Calculated properties

According to DFT-r2SCAN, neutral $\mathrm{Pt_{Pd}}$ (11-fold site) in Pd$_{7}$Pt$_{2}$ (space group No. 189) (in the palladium-rich limit, using a cell of 27 atoms) has a defect formation energy of -0.28 eV.

According to vdW-DF, $\mathrm{Ir_{Ga}}$ in GaV$_{2}$C (space group No. 194) (on 1 of 8 sublattice sites) (remark: doubtful: it includes the strain energy of another functional's geometry) has a substitution energy of 0.01 eV.

According to DFT-PBEsol, Mo substituting for Cr (12-fold site) in Cr5P4 (space group I4/m) (1 in 15) has a lattice constant a of 8.754 Å, a lattice constant c of 2.943 Å, a mean distance from the doped site to its 12 nearest neighbours of 2.558 Å and a change in volume per atom of 1.700 %.

According to AM05, $\mathrm{As_{Si}}$ in Pd$_{2}$Si (palladium silicide) (space group No. 225) (on 1 of 8 sublattice sites) (remark: doubtful: it includes the strain energy of another functional's geometry) has a substitution energy of 1.25 eV.

At the WC level, a (0 0 1)-oriented Ga$_{2}$AuBa surface (space group No. 63) (3.6 Å thin film) shows a density of states within about 0.2 eV of the Fermi level of 1.189 states/eV per atom.

According to DFT-HSE06, a (0 1 0)-oriented Cu$_{4}$Ag$_{5}$ surface (space group No. 69) (6.1 Å thin film) (remark: doubtful: it includes the strain energy of another functional's geometry) has a surface energy of 1.01 J/m2.

According to DFT-r2SCAN, $\mathrm{Mn_{Fe}}$ (next to 2 Al and 12 Fe) in Fe$_{3}$Al (triiron aluminide) (space group No. 123) (on 1 of 24 sublattice sites) has a density of states within about 0.4 eV of the Fermi level of 0.554 states/eV per atom, a spin polarisation near the Fermi level of -34.65 %, a net spin moment of the cell of 59.27 μB and a largest spin moment on one atom of 3.058 μB.

At the SevenNet-l3i5 (machine-learned potential) level, a (10$\bar{1}$1)-oriented Zn$_{2}$Pt$_{3}$ surface (space group No. 166) (4.8 Å thin film) shows a surface energy of 1.65 J/m2.

According to DFT-HSE06, a neutral Pd vacancy in Ca4PdAg (space group P4/mmm) (24-atom cell, from the pure elements) (remark: doubtful: it includes the strain energy of another functional's geometry) has a defect formation energy of 2.12 eV.

At the DFT-HSE06 level, a neutral F vacancy in IrAlF6 (space group R-3) (32-atom cell) shows a theoretical widest gap near the Fermi level of 2.776 eV, a theoretical gap between filled and empty levels of 2.776 eV, a net spin moment of the cell of 1 μB and a largest spin moment on one atom of 0.567 μB.

According to DFT-HSE06, a (1 0 1)-oriented Hg$_{2}$SiS$_{4}$ surface (space group No. 121) (5.0 Å thin film) has a theoretical smallest direct gap of 3.431 eV.

At the GAM level, neutral $\mathrm{V_{Ti}}$ in Ti$_{2}$GeN (space group No. 166) (28-atom cell, μ$_{i}$ = μ$_{i}$(pure element)) (remark: doubtful: it includes the strain energy of another functional's geometry) shows a defect formation energy of 1.97 eV.

At the DFT-HSE06 level, $\mathrm{Rh_{In}}$ in perovskite lanthanum indate (on 1 of 8 sublattice sites) shows a theoretical widest gap near the Fermi level of 3.771 eV and a theoretical gap between filled and empty levels of 3.771 eV.

At the DFT-HSE06 level, CoRu$_{3}$Ca$_{2}$Ge$_{4}$ (space group No. 115) shows a density of states within about 0.4 eV of the Fermi level of 0.342 states/eV per atom.

According to DFT-PBEsol, In$_{3}$PAsSb (space group No. 6) has a bulk modulus of 53 GPa.

According to DFT-r2SCAN, Mg$_{2}$Hg$_{3}$CdO$_{6}$ (space group No. 1) has an energy of mixing from Hg2MgO3 and Cd2MgO3 in the Cmc21 structure of -1.022 meV/atom.

According to rev-vdW-DF2, Ru$_{5}$FeTi$_{3}$Si$_{3}$ (space group No. 44) has an energy of formation of -0.82 eV/atom.

At the DFT-r2SCAN level, a (11$\bar{2}$0)-oriented AlB$_{3}$As$_{4}$ surface (space group No. 160) (5.2 Å thin film) shows a surface energy of 1.06 J/m2.

At the LDA+U level, In substituting for Cu (site 2 of 2) in SrCaCu2F8 (space group I-4) (1 in 8) shows a net spin moment of the cell of 6 μB and a largest spin moment on one atom of 0.771 μB.

According to optB86b-vdW, VTaSi (space group No. 129) has a theoretical band gap of 0.00 eV.

According to v2-sregTM, Pt$_{8}$Rh (space group No. 139) has a density of states within about 0.4 eV of the Fermi level of 1.569 states/eV per atom.

At the DFT-r2SCAN level, a (10$\bar{1}$0)-oriented InPdU surface (space group No. 189) (6.2 Å thin film) shows a density of states within about 0.2 eV of the Fermi level of 0.822 states/eV per atom, a spin polarisation near the Fermi level of 30.46 % and a largest spin moment on one atom of 2.884 μB.

At the DFT-HSE06 level, ZnCuCsSe$_{2}$ (space group No. 67) shows a theoretical widest gap near the Fermi level of 3.016 eV and a theoretical gap between filled and empty levels of 3.016 eV.

According to DFT-PBEsol, the (100) surface of Co2NiAg (space group I4/mmm) (7.1 Å film) has a net moment of 1.06 μB/atom.